Simulation summary

Crystal & Space group & Functional & Result \\
\hline
tetragonal YNi$_{2}$Si$_{2}$ & #139 & PBEsol & DOS within ~0.2 eV of E$_{F}$ 0.616 states/eV per atom; free-carrier plasma energy averaged over all directions 5.021 eV; in-plane Drude plasma frequency 4.512 eV; ħω_p,c 5.910 eV; (ρλ)_avg over directions 9.760 10⁻¹⁶ Ω m²; product of resistivity and electron mean free path in the ab plane 11.31 10⁻¹⁶ Ω m² \\
rock-salt TiC & Fm-3m & r²SCAN & DOS within ~0.2 eV of E$_{F}$ 0.129 states/eV per atom; free-carrier plasma energy averaged over all directions 3.832 eV; (ρλ)_avg over directions 23.18 10⁻¹⁶ Ω m² \\